elementary step CH3CH2OH(ad) → CH3CHOH(ad) + H(ad) on acac-modified Ir(111) (ligand density 3.1 nm⁻²), 1.61 nm² cell, acac: acetylacetonate | rev-vdW-DF2 (remark: the layer has a lower arrangement that the search missed; the search may have missed a lower arrangement of the layer) | C-H distance in the transition state (breaking bond) 1.66 Å | magnitude of the transition state's imaginary frequency (rigid slab) 681 cm-1 | net Bader charge on the adsorbate in the transition state 0.11 e | zero-point correction to the forward barrier -0.17 eV